DFT results

(101) surface of α-cristobalite SiO₂ with 4.9 Q³ silanols/nm², band of the Si-O stretch of O bonded to Ru and Si (one mode per cell) at the reacting site before the step O-Ru(C5H5)* + HCOOH → O-Ru(O2CH)* + CpH (earlier: RuCp2 binds at O-H and loses Cp as CpH), supercell cross-section 1.6 nm² by rev-vdW-DF2 -> mean length of the stretching bonds 1.605 Å